Calculated properties

At the rev-vdW-DF2 level, Ir(C2H4)Cp adsorbed on Al/Ir-terminated IrAl(110) shows a net Bader charge of the adsorbate of -1.13 e, an adsorption-induced work function shift Δφ for a surface area of 1.02 nm² per adsorbate of -0.99 eV and a highest harmonic wavenumber of the adsorbate of 3098 1/cm.
According to rev-vdW-DF2, c-C(CHC)CCHCHCH/Rh(211) has a net Bader charge of the adsorbate of -0.69 e, an adsorption-induced work function shift Δφ for a surface area of 1.07 nm² per adsorbate of -0.69 eV and a highest harmonic wavenumber of the adsorbate of 3107 1/cm.
At the rev-vdW-DF2 level, CH₂NH₂ on Mo(321) shows a net Bader charge of the adsorbate of -0.33 e, an adsorption-induced work function shift Δφ for a surface area of 1.11 nm² per adsorbate of -0.74 eV and a highest harmonic wavenumber of the adsorbate of 3456 1/cm.
According to rev-vdW-DF2, CH on Ru(101̄1) has a net Bader charge of the adsorbate of -0.60 e, an adsorption-induced work function shift Δφ for a surface area of 0.93 nm² per adsorbate of -0.15 eV and a highest harmonic wavenumber of the adsorbate of 2886 1/cm.
According to r2SCAN+rVV10, atomic O adsorbed on α-cristobalite SiO2(101) with 4.9 single silanols per nm² (coverage 0.61 per nm²) (remark: at best metastable, as a reacted form is lower in r2SCAN+rVV10; a bond of the surface opens) has a net Bader charge of the adsorbate of -0.83 e, a vacuum-level change caused by the adsorbate of -0.05 eV and an absolute value of the Hirshfeld magnetic moment on the adsorbate of 0.00 μ_B.
At the r2SCAN+rVV10 level, Hf(OMe)4 adsorbed on amorphous Al2O3 with 7.2 OH per nm² (coverage 0.90 per nm², intact) (remark: partly dissociated, with a bond stretched by over 18%; one small patch, and a learned potential made the glass; the surface is metastable, as it has a lower form; a bond of the surface opens) shows a net Bader charge of the adsorbate of -0.21 e and a vacuum-level change caused by the adsorbate of -0.35 eV.
At the rev-vdW-DF2 level, CHNH adsorbed on Sc/Si-terminated ScSi(010) (axes c < a < b) shows a net Bader charge of the adsorbate of -1.80 e, an adsorption-induced work function shift Δφ for a surface area of 1.16 nm² per adsorbate of -0.10 eV and a highest harmonic wavenumber of the adsorbate of 3376 1/cm.
At the r2SCAN+rVV10 level, SOCl2 adsorbed on bare TiN(100) (coverage 0.86 per nm², intact) (remark: partly dissociated, with a bond stretched by over 18%; at best metastable, as a reacted form is lower in r2SCAN+rVV10) shows a net Bader charge of the adsorbate of -1.42 e and a work function change upon adsorption of 1.48 eV.